Computed values

Formula & Space group & Case & Theory & Remark & Result \\
\hline
nickel monosilicide & Pnma & MnP structure with b < a < c, under uniaxial tensile stress in the [001] direction & r2SCAN & - & E_strain at tensile strain ε = 1% 0.5 meV atom⁻¹; E_strain at tensile strain ε = 2.5% 3.2 meV atom⁻¹; E_strain at tensile strain ε = 5% 12.8 meV atom⁻¹; E_strain at tensile strain ε = 7.5% 26.5 meV atom⁻¹; E_strain at tensile strain ε = 10% 44.6 meV atom⁻¹; E_strain at tensile strain ε = 12.5% 67.1 meV atom⁻¹ \\
tungsten silicide & I4/mmm & C11b structure, uniaxial tension along [101], all other stress components relaxed & r2SCAN & - & E_strain at tensile strain ε = 1% 2.2 meV atom⁻¹; E_strain at tensile strain ε = 2.5% 13.3 meV atom⁻¹; E_strain at tensile strain ε = 5% 49.8 meV atom⁻¹; E_strain at tensile strain ε = 7.5% 104.0 meV atom⁻¹; E_strain at tensile strain ε = 10% 170.7 meV atom⁻¹ \\
iridium & Fm-3m & (100) biaxial tension, equal in-plane strains, zero out-of-plane normal stress & r2SCAN & - & E_strain at 0.8% biaxial strain 3.8 meV atom⁻¹; E_strain at 2% biaxial strain 23.0 meV atom⁻¹; E_strain at 4% biaxial strain 86.1 meV atom⁻¹; E_strain at 6% biaxial strain 180.6 meV atom⁻¹ \\
aluminium nitride & P63mc & periodically ordered alloy containing 1 Mn_Al per 8 Al lattice sites, wurtzite, charge-neutral Al7MnN8 supercell, space group P3m1, uniaxial tension along [0001], other stress components relaxed & r2SCAN & - & E_strain at tensile strain ε = 1% 0.8 meV atom⁻¹; E_strain at tensile strain ε = 2.5% 5.4 meV atom⁻¹; E_strain at tensile strain ε = 5% 21.2 meV atom⁻¹; E_strain at tensile strain ε = 7.5% 47.4 meV atom⁻¹; E_strain at tensile strain ε = 10% 85.9 meV atom⁻¹; E_strain at tensile strain ε = 12.5% 135.4 meV atom⁻¹ \\
InP & F-43m & in tension along [110], other stresses relaxed & r2SCAN & - & E_strain at tensile strain ε = 1% 0.7 meV atom⁻¹; E_strain at tensile strain ε = 2.5% 4.5 meV atom⁻¹; E_strain at tensile strain ε = 5% 17.1 meV atom⁻¹; E_strain at tensile strain ε = 7.5% 36.8 meV atom⁻¹; E_strain at tensile strain ε = 10% 62.2 meV atom⁻¹; E_strain at tensile strain ε = 12.5% 92.4 meV atom⁻¹ \\
gallium mononitride & P63mc & wurtzite phase, under negative hydrostatic pressure & r2SCAN & - & elastic strain energy per atom at an average linear strain of 12% 612.4 meV atom⁻¹; elastic strain energy per atom at an average linear strain of 12.5% 653.6 meV atom⁻¹ \\
magnesium monoxide & Fm-3m & under uniaxial tension along [100], all other stress components relaxed & r2SCAN & - & E_strain at tensile strain ε = 1% 0.8 meV atom⁻¹; E_strain at tensile strain ε = 2.5% 4.4 meV atom⁻¹; E_strain at tensile strain ε = 5% 16.0 meV atom⁻¹; E_strain at tensile strain ε = 7.5% 32.4 meV atom⁻¹; E_strain at tensile strain ε = 10% 52.1 meV atom⁻¹ \\
platinum & Fm-3m & under (111)[-1-12] shear, all other stress components relaxed & r2SCAN & a lower, probably false magnetic state was set aside; past the first instability in r2SCAN & energy increase ΔE relative to the unsheared crystal at 7% shear strain 11.1 meV atom⁻¹; energy increase ΔE relative to the unsheared crystal at 10.5% shear strain 22.5 meV atom⁻¹; energy increase ΔE relative to the unsheared crystal at 12.2% shear strain 28.8 meV atom⁻¹; energy increase ΔE relative to the unsheared crystal at 14% shear strain 35.4 meV atom⁻¹; energy increase ΔE relative to the unsheared crystal at 15.8% shear strain 42.1 meV atom⁻¹; energy increase ΔE relative to the unsheared crystal at 17.5% shear strain 48.5 meV atom⁻¹ \\
elemental ruthenium & P63/mmc & under uniaxial tension along [10-11], all other stress components relaxed & r2SCAN & - & E_strain at tensile strain ε = 1% 2.0 meV atom⁻¹; E_strain at tensile strain ε = 2.5% 12.4 meV atom⁻¹; E_strain at tensile strain ε = 5% 46.7 meV atom⁻¹; E_strain at tensile strain ε = 7.5% 96.4 meV atom⁻¹; E_strain at tensile strain ε = 8.8% 124.8 meV atom⁻¹; E_strain at tensile strain ε = 10% 154.3 meV atom⁻¹ \\
tantalum(III) nitride & P-6m2 & WC-type phase, biaxial tension in (11-20), ε_xx = ε_yy, σ_zz = 0, z normal to the plane & r2SCAN & - & E_strain at 0.8% biaxial strain 3.4 meV atom⁻¹; E_strain at 2% biaxial strain 21.1 meV atom⁻¹; E_strain at 4% biaxial strain 81.7 meV atom⁻¹; E_strain at 6% biaxial strain 175.6 meV atom⁻¹; E_strain at 8% biaxial strain 296.1 meV atom⁻¹; E_strain at 10% biaxial strain 435.9 meV atom⁻¹ \\
W & Im-3m & in shear on (112) along [11-1], other stresses relaxed & r2SCAN & - & energy increase ΔE relative to the unsheared crystal at 1.4% shear strain 1.7 meV atom⁻¹; energy increase ΔE relative to the unsheared crystal at 3.5% shear strain 10.5 meV atom⁻¹; energy increase ΔE relative to the unsheared crystal at 7% shear strain 40.6 meV atom⁻¹; energy increase ΔE relative to the unsheared crystal at 10.5% shear strain 87.8 meV atom⁻¹; energy increase ΔE relative to the unsheared crystal at 14% shear strain 147.7 meV atom⁻¹; energy increase ΔE relative to the unsheared crystal at 17.5% shear strain 215.4 meV atom⁻¹ \\
lithium metaniobate & R3c & LiNbO3 structure, sheared on the (11-20) plane in the [1-100] direction, all other stresses zero & r2SCAN & - & energy increase ΔE relative to the unsheared crystal at 1.4% shear strain 0.5 meV atom⁻¹; energy increase ΔE relative to the unsheared crystal at 3.5% shear strain 2.9 meV atom⁻¹; energy increase ΔE relative to the unsheared crystal at 7% shear strain 11.4 meV atom⁻¹; energy increase ΔE relative to the unsheared crystal at 10.5% shear strain 25.3 meV atom⁻¹; energy increase ΔE relative to the unsheared crystal at 14% shear strain 43.3 meV atom⁻¹; energy increase ΔE relative to the unsheared crystal at 15.8% shear strain 53.4 meV atom⁻¹ \\
ruthenium monoaluminide & Pm-3m & uniaxial strain ε_zz, z ⊥ (111), ε_xx = ε_yy = ε_xy = 0 & r2SCAN & run without spin, though a magnetic state lies lower at the highest stress & E_strain at tensile strain ε = 1.2% 2.2 meV atom⁻¹; E_strain at tensile strain ε = 3% 13.5 meV atom⁻¹; E_strain at tensile strain ε = 6% 49.5 meV atom⁻¹; E_strain at tensile strain ε = 9% 102.5 meV atom⁻¹; E_strain at tensile strain ε = 12% 167.6 meV atom⁻¹; E_strain at tensile strain ε = 15% 241.0 meV atom⁻¹ \\
lithium metatantalate & R3c & LiNbO3-type phase, biaxial tension in (10-10), ε_xx = ε_yy, σ_zz = 0, z normal to the plane & r2SCAN & past the first instability in r2SCAN & E_strain at 6% biaxial strain 60.6 meV atom⁻¹; E_strain at 8% biaxial strain 96.8 meV atom⁻¹; E_strain at 9% biaxial strain 115.1 meV atom⁻¹; E_strain at 10% biaxial strain 132.9 meV atom⁻¹ \\
niobium trialuminide & I4/mmm & D022 structure, in tension along [110], other stresses relaxed & r2SCAN & - & E_strain at tensile strain ε = 15% 230.6 meV atom⁻¹; E_strain at tensile strain ε = 17.5% 292.4 meV atom⁻¹; E_strain at tensile strain ε = 20% 355.6 meV atom⁻¹; E_strain at tensile strain ε = 22.5% 418.1 meV atom⁻¹; E_strain at tensile strain ε = 25% 476.7 meV atom⁻¹ \\
elemental tantalum & Im-3m & under (110)[001] shear, all other stress components relaxed & r2SCAN & past the first instability in r2SCAN & energy increase ΔE relative to the unsheared crystal at 38.5% shear strain 473.6 meV atom⁻¹ \\
elemental silicon & Fd-3m & periodically ordered alloy containing 1 As_Si per 32 Si lattice sites, electrically neutral I-43m cell of Si31As, shear loading along [11-2] on (111), fully relaxed apart from the imposed shear & r2SCAN & - & energy increase ΔE relative to the unsheared crystal at 1.4% shear strain 0.5 meV atom⁻¹; energy increase ΔE relative to the unsheared crystal at 3.5% shear strain 3.3 meV atom⁻¹; energy increase ΔE relative to the unsheared crystal at 7% shear strain 12.6 meV atom⁻¹; energy increase ΔE relative to the unsheared crystal at 10.5% shear strain 27.3 meV atom⁻¹; energy increase ΔE relative to the unsheared crystal at 14% shear strain 48.2 meV atom⁻¹; energy increase ΔE relative to the unsheared crystal at 17.5% shear strain 75.2 meV atom⁻¹ \\
gold & Fm-3m & under uniaxial tension along [110], all other stress components relaxed & r2SCAN & - & E_strain at tensile strain ε = 7.5% 6.3 meV atom⁻¹ \\
gallium sesquioxide & C2/m & beta gallium oxide type, a longest, b shortest, beta = 104 deg, stretched along [10-1] with all other strains free to relax & r2SCAN & past the first instability in r2SCAN & E_strain at tensile strain ε = 10% 57.2 meV atom⁻¹; E_strain at tensile strain ε = 10.6% 63.3 meV atom⁻¹; E_strain at tensile strain ε = 11.2% 68.9 meV atom⁻¹; E_strain at tensile strain ε = 12.5% 78.6 meV atom⁻¹ \\
carborundum & P63mc & 4H structure, (10-10)[-12-10] shear strain applied, other strain components free to relax & r2SCAN & - & energy increase ΔE relative to the unsheared crystal at 1.4% shear strain 1.3 meV atom⁻¹; energy increase ΔE relative to the unsheared crystal at 3.5% shear strain 8.2 meV atom⁻¹; energy increase ΔE relative to the unsheared crystal at 7% shear strain 32.7 meV atom⁻¹; energy increase ΔE relative to the unsheared crystal at 10.5% shear strain 72.4 meV atom⁻¹; energy increase ΔE relative to the unsheared crystal at 14% shear strain 126.1 meV atom⁻¹; energy increase ΔE relative to the unsheared crystal at 17.5% shear strain 192.1 meV atom⁻¹ \\
titanium disilicide & Fddd & C54 structure, axes b < a < c, in compression along [010], other stresses relaxed & r2SCAN & - & energy increase ΔE over the unstrained state at 12% compressive strain 254.7 meV atom⁻¹ \\
C & Fd-3m & ordered alloy with Sn on 1 of 16 C sites, neutral C15Sn cell of symmetry F-43m, in tension along [111], other stresses relaxed & r2SCAN & - & E_strain at tensile strain ε = 1% 1.2 meV atom⁻¹; E_strain at tensile strain ε = 2.5% 6.8 meV atom⁻¹; E_strain at tensile strain ε = 3.8% 14.0 meV atom⁻¹; E_strain at tensile strain ε = 4.4% 18.1 meV atom⁻¹; E_strain at tensile strain ε = 5% 22.4 meV atom⁻¹; E_strain at tensile strain ε = 5.6% 26.7 meV atom⁻¹ \\
moly disilicide & I4/mmm & C11b-type structure, fully relaxed shear deformation in the (110)[1-11] system & r2SCAN & - & energy increase ΔE relative to the unsheared crystal at 21% shear strain 309.6 meV atom⁻¹; energy increase ΔE relative to the unsheared crystal at 24.5% shear strain 398.9 meV atom⁻¹; energy increase ΔE relative to the unsheared crystal at 28% shear strain 488.9 meV atom⁻¹; energy increase ΔE relative to the unsheared crystal at 31.5% shear strain 574.3 meV atom⁻¹ \\
elemental rhodium & Fm-3m & under (111)[-1-12] shear, all other stress components relaxed & r2SCAN & - & energy increase ΔE relative to the unsheared crystal at 1.4% shear strain 1.2 meV atom⁻¹; energy increase ΔE relative to the unsheared crystal at 3.5% shear strain 7.7 meV atom⁻¹; energy increase ΔE relative to the unsheared crystal at 7% shear strain 30.8 meV atom⁻¹; energy increase ΔE relative to the unsheared crystal at 10.5% shear strain 68.5 meV atom⁻¹; energy increase ΔE relative to the unsheared crystal at 14% shear strain 118.6 meV atom⁻¹; energy increase ΔE relative to the unsheared crystal at 17.5% shear strain 176.9 meV atom⁻¹ \\
strontium titanium trioxide & Pm-3m & cubic perovskite lattice, sheared along [110] on the (001) plane, other strains unconstrained & r2SCAN & in r2SCAN the structure is unstable, or nearly so, even before it's strained & energy increase ΔE relative to the unsheared crystal at 21% shear strain 200.9 meV atom⁻¹; energy increase ΔE relative to the unsheared crystal at 24.5% shear strain 272.1 meV atom⁻¹; energy increase ΔE relative to the unsheared crystal at 28% shear strain 351.8 meV atom⁻¹; energy increase ΔE relative to the unsheared crystal at 31.5% shear strain 437.2 meV atom⁻¹; energy increase ΔE relative to the unsheared crystal at 35% shear strain 523.7 meV atom⁻¹; energy increase ΔE relative to the unsheared crystal at 38.5% shear strain 608.2 meV atom⁻¹ \\
ZrO2 & P42/nmc & tetragonal structure, in shear on (010) along [100], other stresses relaxed & r2SCAN & - & energy increase ΔE relative to the unsheared crystal at 1.4% shear strain 1.2 meV atom⁻¹; energy increase ΔE relative to the unsheared crystal at 3.5% shear strain 7.4 meV atom⁻¹; energy increase ΔE relative to the unsheared crystal at 7% shear strain 29.2 meV atom⁻¹ \\
titanium & P63/mmc & under uniaxial tension along [0001], all other stress components relaxed & r2SCAN & in r2SCAN the structure is unstable, or nearly so, even before it's strained & E_strain at tensile strain ε = 15% 159.1 meV atom⁻¹; E_strain at tensile strain ε = 17.5% 201.8 meV atom⁻¹; E_strain at tensile strain ε = 20% 245.4 meV atom⁻¹; E_strain at tensile strain ε = 22.5% 290.8 meV atom⁻¹; E_strain at tensile strain ε = 25% 338.4 meV atom⁻¹; E_strain at tensile strain ε = 27.5% 388.6 meV atom⁻¹ \\
aluminum(III) oxide & R-3c & corundum prototype, [10-11] tensile test, uniaxial stress state & r2SCAN & - & E_strain at tensile strain ε = 1% 1.1 meV atom⁻¹; E_strain at tensile strain ε = 2.5% 6.6 meV atom⁻¹; E_strain at tensile strain ε = 5% 25.0 meV atom⁻¹; E_strain at tensile strain ε = 7.5% 52.8 meV atom⁻¹; E_strain at tensile strain ε = 10% 87.4 meV atom⁻¹; E_strain at tensile strain ε = 12.5% 126.2 meV atom⁻¹ \\
zinc monoxide & P63mc & B4 structure, tensile axis ∥ [2-1-10], uniaxial stress state & r2SCAN & - & E_strain at tensile strain ε = 15% 83.2 meV atom⁻¹; E_strain at tensile strain ε = 17.5% 107.6 meV atom⁻¹; E_strain at tensile strain ε = 18.8% 119.8 meV atom⁻¹; E_strain at tensile strain ε = 20% 131.2 meV atom⁻¹ \\
aluminium & Fm-3m & compression ∥ [110], all other σ_ij = 0 & r2SCAN & - & energy increase ΔE over the unstrained state at 12% compressive strain 146.4 meV atom⁻¹ \\
trisilicon tetranitride & P63/m & β-Si3N4 structure, under hydrostatic tensile stress & r2SCAN & - & elastic strain energy per atom at an average linear strain of 0.8% 4.6 meV atom⁻¹; elastic strain energy per atom at an average linear strain of 2% 28.0 meV atom⁻¹; elastic strain energy per atom at an average linear strain of 4% 106.1 meV atom⁻¹; elastic strain energy per atom at an average linear strain of 6% 226.0 meV atom⁻¹; elastic strain energy per atom at an average linear strain of 8% 380.0 meV atom⁻¹; elastic strain energy per atom at an average linear strain of 10% 561.4 meV atom⁻¹ \\
cobalt disilicide & Fm-3m & fluorite lattice, pulled along [111], free to deform laterally and in shear & r2SCAN & the structure may change to another form before the highest stress & E_strain at tensile strain ε = 22.5% 277.9 meV atom⁻¹ \\